Simulation summary

## 2D heterostructure HfNI/PtSTe
r2SCAN+rVV10 with HSE06 band edges results
Ec(top layer) - Ec(bottom layer): -0.167 eV

## 2D heterostructure Mo₀.₅W₀.₅S₂/MoTeSe
r2SCAN+rVV10 with HSE06 band edges results
Ec(top layer) - Ec(bottom layer): 0.160 eV

## 2D heterostructure HfSSe/Mo₀.₅W₀.₅Se₂
r2SCAN+rVV10 with HSE06 band edges results
Ec(top layer) - Ec(bottom layer): -1.078 eV

## 2D heterostructure In2Se3-tet/ZrS₃
r2SCAN+rVV10 with HSE06 band edges results
Ec(top layer) - Ec(bottom layer): 0.607 eV

## HfSSe on MoSe2
r2SCAN+rVV10 with HSE06 band edges results
Ec(top layer) - Ec(bottom layer): -0.939 eV

## 2D heterostructure Mo₀.₅W₀.₅S₂/WTeS
r2SCAN+rVV10 with HSE06 band edges results
Ec(top layer) - Ec(bottom layer): 0.355 eV

## HfSe3 on phosphorene
r2SCAN+rVV10 with HSE06 band edges results
Ec(top layer) - Ec(bottom layer): -0.825 eV

## 2D heterostructure In2Se3-oct/MoO₃
r2SCAN+rVV10 with HSE06 band edges results
remark: unreliable, as it has next to no gap
Ec(top layer) - Ec(bottom layer): 1.006 eV

## 2D heterostructure MoTeS/ZrSSe
r2SCAN+rVV10 with HSE06 band edges results
Ec(top layer) - Ec(bottom layer): 0.194 eV

## 2D heterostructure PtTe₂/PtTeSe
r2SCAN+rVV10 with HSE06 band edges results
remark: unreliable, as it has next to no gap
Ec(top layer) - Ec(bottom layer): 0.317 eV

## 2D heterostructure PtTeSe/Sb₂Te₃
r2SCAN+rVV10 with HSE06 band edges results
Ec(top layer) - Ec(bottom layer): 0.095 eV

## 2D heterostructure GaSe/HfNBr
r2SCAN+rVV10 with HSE06 band edges results
Ec(top layer) - Ec(bottom layer): 0.671 eV

## 2D heterostructure MoTeSe/GeSe
r2SCAN+rVV10 with HSE06 band edges results
Ec(top layer) - Ec(bottom layer): -0.955 eV

## 2D heterostructure PtTeS/PtSeTe
r2SCAN+rVV10 with HSE06 band edges results
remark: unreliable, as it has next to no gap
Ec(top layer) - Ec(bottom layer): -1.087 eV

## 2D heterostructure WSi₂N₄/MoSeS
r2SCAN+rVV10 with HSE06 band edges results
Ec(top layer) - Ec(bottom layer): 1.407 eV

## ZrNCl on PtSe2
r2SCAN+rVV10 with HSE06 band edges results
Ec(top layer) - Ec(bottom layer): -0.431 eV